DFT results

A (11-20) slab of Be4CdS3Se2 (space group R3m) (7.2 Å thick) was studied in DFT-PBEsol, where its electron affinity χ equals 3.36 eV. Within DFT-PBEsol, a neutral S vacancy in a sheet of InS (36-atom cell) (remark: doubtful) is found to have an electron affinity χ of 4.89 eV. A (001) slab of CsI3 (cesium triiodide) (space group Pnma) (10.5 Å thick) was studied in DFT-PBE, where its electron affinity χ equals 4.10 eV. The (001) surface of diamond-cubic Ge (space group Fd-3m) (8.5 Å film, hydrogen-capped) was studied in optB88-vdW, where its electron affinity χ equals 3.77 eV.